Calculated properties

ωB97M-V/SMD//B3LYP-D4 with no outer waters gives [As(C4H2O6)(OH)3]²⁻ in aqueous solution (octahedral, singlet, ligand bound by 2 alcohol O and 1 carboxyl O; ligand, in any protonation state: L-tartrate) an intrinsic atomic orbital charge on As of 2.06 e, an intrinsic atomic orbital charge on the L-tartrate ligand of -2.64 e, a mean intrinsic atomic orbital charge per hydroxide ligand of -0.47 e and an intrinsic atomic orbital charge on the most positive H of 0.409 e.